RbAlF4 (space group P4/mbm, No. 127) by r2SCAN+rVV10 → bulk modulus 57 GPa
NdCoSi2 (space group Cmcm) by r2SCAN → bulk modulus 125 GPa
NiCdBi (space group F-43m, No. 216) by r2SCAN → bulk modulus 84 GPa
LaSc2Te4 (space group Pnma, No. 62) by r2SCAN+rVV10 → bulk modulus 57 GPa
BaSnP (space group P4/nmm, No. 129) by r2SCAN+rVV10 → bulk modulus 40 GPa
InSiSe3 (space group R-3, No. 148) by r2SCAN → bulk modulus 24 GPa
Tb4ZnSe3 (space group I4/mmm) by r2SCAN → bulk modulus 77 GPa
Sc4BiS2 (space group Cmcm, No. 63) by r2SCAN → bulk modulus 88 GPa
Tb6AuTe5 (space group C2/m, No. 12) by r2SCAN → bulk modulus 58 GPa
Hf6Ni7Ga16 (space group Fm-3m, No. 225) by r2SCAN → bulk modulus 144 GPa
Sc2RhGa (space group Fm-3m, No. 225) by r2SCAN+rVV10 → bulk modulus 119 GPa
Al5Sb3Te3 (space group Cm, No. 8) by r2SCAN → bulk modulus 40 GPa